Computed values

| crystal | space group | case | method | result |
|---|---|---|---|---|
| WZn2Ag | P4/mmm | - | PBEsol | lowest q = 0 optical phonon frequency ν_opt (minus sign if imaginary) 74.35 1/cm |
| Mg3HgS4 | P-43m | under an applied pressure of 4 GPa | GW (G0W0 from PBE) | theoretical band gap Eg 3.44 eV |